| Formula | Symmetry | Case | Theory | Remark | Ionization energy [eV] |
|---|---|---|---|---|---|
| orthorhombic palladium disulfide | - | atomically thin sheet, N = 4 layers | rVV10 | - | 5.08 |
| orthorhombic AlB<sub>2</sub>N<sub>3</sub> | Imm2 | (100) surface, 6.8 Å thick film | LDA | - | 5.83 |
| rhombohedral PbSiC<sub>2</sub> | R3m | (11-20) surface, 3.4 Å thick film | PBEsol+D3(BJ) | - | 4.93 |
| trigonal HfSSe | P-3m1 | atomically thin sheet, N = 2 layers | PBE+D3(BJ) | - | 5.69 |
| lautite (CuAsS) | Pnma | (100) surface, 11.3 Å film | LDA | - | 4.61 |
| orthorhombic Ga<sub>2</sub>AlSbAs<sub>2</sub> | Imm2 | (010) surface, 18.8 Å thick film | PBE+D3(BJ) | - | 4.70 |
| molybdenum sulfoselenide | - | atomically thin sheet | GGA-PBE | doubtful | 5.45 |
| ferroelectric orthorhombic zirconium oxide | - | (100) surface, 13.1 Å thick film | r²SCAN | - | 7.55 |
| monoclinic SnSSe | Cm | atomically thin sheet, 1-layer | HSE06@PBE | doubtful | 6.61 |
| Sc2InN3 | Immm | (001) surface, 19.4 Å film | rev-vdW-DF2 | - | 4.03 |
| lithium aluminum tetrafluoride | - | (110)-oriented slab, ~9 Å thick, outermost F replaced by H | r²SCAN | - | 7.96 |
| InAs | - | (110) film, about 9 Å thick | GGA-PBE | - | 4.90 |